| formula | system | method | remark | Bader charge on Ti in the ground state [e] | Bader charge of Ti with the core hole (hole charge included) [e] |
|---|---|---|---|---|---|
| pristine titanium (0001) substrate | surface Ti atom (bonded to H and 9 Ti; level with the adsorbate-free surface's top heavy atom; one of 4 alike) beside the adsorbed product of the step H2 → H* + H* (H2 dissociates at a bond to H), areal coverage of 0.84 per square nanometer | r2SCAN on r2SCAN+rVV10 geometries | the product may have lower forms | 0.00 | -0.55 |